The reaction Si2H5* → SiH(SiH3)* + H* (decomposition of an adsorbed fragment; the group's H moves to a surface Si atom that is two bonds from its site, and its Si atom bonds to a surface Si atom that is two bonds from its site) at the two atoms of one dimer (Si-Si2H5 and Si-H) on clean Si(001)-(2×1) apart from the reaction site (2.36 nm² cell) was studied in r²SCAN+rVV10 (remark: a bare dimer is flat rather than buckled in some state; other bonds change too), where its length of the new H-Si bond in the product equals 1.49 Å and its length of the new Si-Si bond in the product equals 2.42 Å.